## La5B4N9 (space group Pbcm, orthorhombic)
r2SCAN with spin–orbit coupling results
number density of carriers of each sign without doping at 900 K: 2.3e+16 cm^-3

## InBiTe2 (space group R3m, rhombohedral)
HSE06 with spin–orbit coupling results
number density of carriers of each sign without doping at 300 K: 1.7e+19 cm^-3
number density of carriers of each sign without doping at 600 K: 3.4e+19 cm^-3
number density of carriers of each sign without doping at 900 K: 6.9e+19 cm^-3

## Ag3RbS2 (space group C2/m, monoclinic)
HSE06 with spin–orbit coupling results
number density of carriers of each sign without doping at 600 K: 6.7e+14 cm^-3
number density of carriers of each sign without doping at 900 K: 5.4e+16 cm^-3

## Sr2BaAs4 (space group Fdd2, orthorhombic)
r2SCAN with spin–orbit coupling results
remark: The undoped crystal's own electrons and holes change the coefficient by 10 μV/K or more up to 10¹⁸ per cm³ at 600 K and up to 10¹⁹ at 900 K, and the second set's often at heavier doping and lower temperature too. Those values, of which some even have their sign reversed, hang on the gap, and on giving electrons and holes the same relaxation time. r2SCAN usually makes a gap too narrow. HSE06 gives these bands a gap of 1.11 eV
number density of carriers of each sign without doping at 600 K: 7.3e+16 cm^-3
number density of carriers of each sign without doping at 900 K: 2e+18 cm^-3

## B2 RhGa (space group Pm-3m)
r2SCAN with spin–orbit coupling results
remark: The undoped crystal's own electrons and holes change the coefficient by 10 μV/K or more up to 10²¹ per cm³ at 300 K, up to 10²¹ at 600 K and up to 10²¹ at 900 K, and the second set's often at heavier doping and lower temperature too. Those values, of which some even have their sign reversed, hang on the overlap, and on giving electrons and holes the same relaxation time. HSE06 gives these bands no gap
number density of carriers of each sign without doping at 300 K: 4.7e+21 cm^-3
number density of carriers of each sign without doping at 600 K: 4.7e+21 cm^-3
number density of carriers of each sign without doping at 900 K: 4.9e+21 cm^-3

## TbAgPb (space group P63mc)
HSE06 results
number density of carriers of each sign without doping at 300 K: 3.7e+20 cm^-3
number density of carriers of each sign without doping at 600 K: 3.9e+20 cm^-3
number density of carriers of each sign without doping at 900 K: 4.2e+20 cm^-3

## ZnCu2SiSeS3 (space group Cm, monoclinic)
r2SCAN with spin–orbit coupling results
number density of carriers of each sign without doping at 900 K: 9.3e+15 cm^-3

## AlGeTe3 (space group P-31m, trigonal)
HSE06 with spin–orbit coupling results
number density of carriers of each sign without doping at 900 K: 2e+16 cm^-3

## Ta2FeS6 (space group Cm, monoclinic)
HSE06 with spin–orbit coupling results
number density of carriers of each sign without doping at 900 K: 1.1e+16 cm^-3

## TlC3H2Se (space group P-1, triclinic)
r2SCAN with spin–orbit coupling results
number density of carriers of each sign without doping at 900 K: 2.2e+16 cm^-3

## chalcopyrite CuBSe2
r2SCAN with spin–orbit coupling results
number density of carriers of each sign without doping at 900 K: 1.7e+15 cm^-3

## CaIr2P2 (space group P3221)
HSE06 with spin–orbit coupling results
number density of carriers of each sign without doping at 300 K: 1.1e+15 cm^-3
number density of carriers of each sign without doping at 600 K: 1e+18 cm^-3
number density of carriers of each sign without doping at 900 K: 1.4e+19 cm^-3

## ordered Cd0.8Zn0.2S (space group R3m, rhombohedral)
r2SCAN with spin–orbit coupling results
number density of carriers of each sign without doping at 900 K: 1.8e+15 cm^-3

## ErPtSb (space group F-43m)
r2SCAN with spin–orbit coupling results
remark: The undoped crystal's own electrons and holes change the coefficient by 10 μV/K or more up to 10¹⁸ per cm³ at 300 K, up to 10¹⁹ at 600 K and up to 10¹⁹ at 900 K, and the second set's often at heavier doping and lower temperature too. Those values hang on the gap, and on giving electrons and holes the same relaxation time. In the DFT code and without spin-orbit coupling, HSE06 gives these bands a gap of 0.67 eV
number density of carriers of each sign without doping at 300 K: 8.9e+16 cm^-3
number density of carriers of each sign without doping at 600 K: 1.2e+18 cm^-3
number density of carriers of each sign without doping at 900 K: 7.3e+18 cm^-3

## ordered Mg0.5Cd0.5Te (space group P3m1, trigonal)
r2SCAN with spin–orbit coupling results
number density of carriers of each sign without doping at 900 K: 8.3e+14 cm^-3

## BiInSe3 (space group R3m)
r2SCAN with spin–orbit coupling results
remark: The undoped crystal's own electrons and holes change the coefficient by 10 μV/K or more up to 10¹⁸ per cm³ at 600 K and up to 10¹⁹ at 900 K, and the second set's often at heavier doping and lower temperature too. Those values hang on the gap, and on giving electrons and holes the same relaxation time. r2SCAN usually makes a gap too narrow. HSE06 gives these bands a gap of 0.64 eV
number density of carriers of each sign without doping at 300 K: 3.5e+14 cm^-3
number density of carriers of each sign without doping at 600 K: 1.5e+17 cm^-3
number density of carriers of each sign without doping at 900 K: 1.8e+18 cm^-3

## CdCu2SiTeS3 (space group Cm, monoclinic)
HSE06 with spin–orbit coupling results
number density of carriers of each sign without doping at 900 K: 1.5e+15 cm^-3

## monoclinic copper germanium sulfide
HSE06 with spin–orbit coupling results
number density of carriers of each sign without doping at 600 K: 2.9e+14 cm^-3
number density of carriers of each sign without doping at 900 K: 3.8e+16 cm^-3

## AuPS4 (space group P-1, triclinic)
HSE06 with spin–orbit coupling results
number density of carriers of each sign without doping at 900 K: 1.3e+15 cm^-3

## BeSiAsP (space group Cc)
r2SCAN with spin–orbit coupling results
number density of carriers of each sign without doping at 600 K: 2.3e+14 cm^-3
number density of carriers of each sign without doping at 900 K: 3.2e+16 cm^-3

## TiCaN2 (space group Pmmn, orthorhombic)
HSE06 with spin–orbit coupling results
number density of carriers of each sign without doping at 900 K: 7.3e+14 cm^-3

## AgInS2 (silver indium sulfide) (space group R-3m, rhombohedral)
r2SCAN with spin–orbit coupling results
remark: The undoped crystal's own electrons and holes change the coefficient by 10 μV/K or more up to 10¹⁹ per cm³ at 600 K and up to 10²⁰ at 900 K, and the second set's often at heavier doping and lower temperature too. Those values, of which some even have their sign reversed, hang on the gap, and on giving electrons and holes the same relaxation time. r2SCAN usually makes a gap too narrow. HSE06 gives these bands a gap of 0.90 eV
number density of carriers of each sign without doping at 300 K: 4.1e+16 cm^-3
number density of carriers of each sign without doping at 600 K: 4.5e+18 cm^-3
number density of carriers of each sign without doping at 900 K: 2.6e+19 cm^-3

## MgCu2SiTe4 (space group I-42m, tetragonal)
HSE06 with spin–orbit coupling results
number density of carriers of each sign without doping at 900 K: 1.3e+16 cm^-3

## IrBiCa2O8 (space group Cmmm, orthorhombic)
r2SCAN with spin–orbit coupling results
remark: The undoped crystal's own electrons and holes change the coefficient by 10 μV/K or more up to 10¹⁹ per cm³ at 600 K and up to 10²⁰ at 900 K, and the second set's often at heavier doping and lower temperature too. Those values hang on the gap, and on giving electrons and holes the same relaxation time. r2SCAN usually makes a gap too narrow. HSE06 gives these bands a gap of 1.25 eV
number density of carriers of each sign without doping at 300 K: 6e+16 cm^-3
number density of carriers of each sign without doping at 600 K: 1.4e+19 cm^-3
number density of carriers of each sign without doping at 900 K: 1e+20 cm^-3

## Cu3YS3 (space group P-31m, trigonal)
r2SCAN with spin–orbit coupling results
number density of carriers of each sign without doping at 900 K: 2.2e+16 cm^-3

## Ba3Ge2N2 (space group P21/m, monoclinic)
HSE06 with spin–orbit coupling results
number density of carriers of each sign without doping at 300 K: 3.3e+21 cm^-3
number density of carriers of each sign without doping at 600 K: 3.3e+21 cm^-3
number density of carriers of each sign without doping at 900 K: 3.3e+21 cm^-3

## PbFCl-type NdSeF
r2SCAN with spin–orbit coupling results
number density of carriers of each sign without doping at 600 K: 3.6e+14 cm^-3
number density of carriers of each sign without doping at 900 K: 3.4e+16 cm^-3

## Sc2S3 (space group C2/c)
r2SCAN with spin–orbit coupling results
number density of carriers of each sign without doping at 600 K: 1.3e+14 cm^-3
number density of carriers of each sign without doping at 900 K: 2.9e+16 cm^-3

## 2H-tungsten ditelluride
r2SCAN with spin–orbit coupling results
remark: The undoped crystal's own electrons and holes change the coefficient by 10 μV/K or more up to 10¹⁹ per cm³ at 900 K, and the second set's often at heavier doping and lower temperature too. Those values hang on the gap, and on giving electrons and holes the same relaxation time. r2SCAN usually makes a gap too narrow. HSE06 gives these bands a gap of 0.98 eV
number density of carriers of each sign without doping at 600 K: 6.4e+16 cm^-3
number density of carriers of each sign without doping at 900 K: 1.7e+18 cm^-3

## C5H5N2NaO4 (space group P-1, triclinic)
r2SCAN with spin–orbit coupling results
number density of carriers of each sign without doping at 900 K: 4.9e+15 cm^-3

## Ag2GeS3 (space group Cmc21, orthorhombic)
HSE06 with spin–orbit coupling results
number density of carriers of each sign without doping at 900 K: 2.1e+15 cm^-3

## Sr4Bi2O (space group I4/mmm)
r2SCAN with spin–orbit coupling results
remark: The undoped crystal's own electrons and holes change the coefficient by 10 μV/K or more up to 10¹⁸ per cm³ at 900 K, and the second set's often at heavier doping and lower temperature too. Those values hang on the gap, and on giving electrons and holes the same relaxation time. r2SCAN usually makes a gap too narrow. HSE06 gives these bands a gap of 0.86 eV
number density of carriers of each sign without doping at 600 K: 1.3e+16 cm^-3
number density of carriers of each sign without doping at 900 K: 3.2e+17 cm^-3